formula, space group, method, result
KNaTiF6, P312, DD-PBE0, calculated smallest direct gap 11.39 eV
ordered MgGeP0.5As1.5, C2, vdW-DF-cx, formation energy -0.2 eV per atom
NiTe5, P2/m, PET-OMat-S (machine-learned potential), volume 29 Å³ per atom
BaMgAu, P4/nmm, HSE06, volume 32 Å³ per atom